We ran vdW-DF3-opt2 on tetragonal intermetallic Li4Bi3 in #123 and found that its calculated band gap is 0.00 eV.